[PBEsol on HSE06 geometries] 4H-SiC (P63mc), (As_Si–N_C) defect complex, 4H polytype, charge +1, spin 1/2, on the hexagonal site of C and the quasi-cubic site of Si, about Cs symmetry, nucleus: As with 3 C at 1.92 Å, part of the defect and with the most spin (remark: the isotropic part lacks core polarization; in a test radical the isotropic part was over 25% off the all-electron value): Fermi contact hyperfine constant of ⁷⁵As = 1695 MHz, axial component T of the As-75 hyperfine tensor (A∥ = a_iso + 2T) = 131 MHz